Simulation summary

Task: estimate the transition-state theory on r2SCAN+rVV10 (no better than guessing on published processes) result for the initial uptake of RuO4 after the inhibitor butylphosphonic acid (100 Pa; a layer with a one-molecule gap in each cell wherever it stays) on bare TiN(100) versus amorphous SiO2 with 4.1 OH per nm² (precursor at 10 Pa) (remark: this method missed its lab check on sticking probabilities; first steps on ideal surfaces, not a film's selectivity; one patch of a glass that a learned potential made; the slab has a lower form; this approach missed its lab check on selectivity; uptake on TiN(100) is rough).
Answer: log₁₀ of the uptake selectivity ratio, TiN(100) over SiO2, at 150 °C 9.6, log₁₀ of the uptake selectivity ratio, TiN(100) over SiO2, at 250 °C 8.5 and log₁₀ of the uptake selectivity ratio, TiN(100) over SiO2, at 350 °C 7.6